First-principles data

Calculations on a Ga atom (bonded to 4 O at 1.84 to 1.86 Å) in amorphous InGaZnO4 of low density (5.24 g/cm³) (defect-free, quenched sample 4) with LAK on r2SCAN geometries (remark: such values missed their lab check; a learned potential made the glass) yield a quadrupole coupling C_Q of ⁷¹Ga of 8.2 MHz.